r²SCAN with the coupling to phonons predicts that Hf3TiN4 in R-3m, #166 has a Sommerfeld coefficient γ in r2SCAN of 11.24 mJ/(mol K²).

r²SCAN with the coupling to phonons gives Sc6CN2 in C2/m, #12 a Sommerfeld coefficient γ in r2SCAN of 13.60 mJ/(mol K²).

r²SCAN with the coupling to phonons gives HfCu4Ag in F-43m a Sommerfeld coefficient γ in r2SCAN of 11.68 mJ/(mol K²).

r²SCAN with the coupling to phonons predicts that Sr2CaGe2N2 in P21/m has a Sommerfeld coefficient γ in r2SCAN of 2.79 mJ/(mol K²).

r²SCAN with the coupling to phonons gives Ca2Pt2Cu in Immm, #71 a Sommerfeld coefficient γ in r2SCAN of 4.74 mJ/(mol K²).

r²SCAN with the coupling to phonons predicts that YSc2S3 in P-3m1, #164 has a Sommerfeld coefficient γ in r2SCAN of 12.55 mJ/(mol K²).

r²SCAN with the coupling to phonons predicts that SrIn5 in P6/mmm, #191 has a Sommerfeld coefficient γ in r2SCAN of 13.89 mJ/(mol K²).

r²SCAN with the coupling to phonons predicts that Zr5NbC6 in C2/m, #12 has a Sommerfeld coefficient γ in r2SCAN of 6.97 mJ/(mol K²).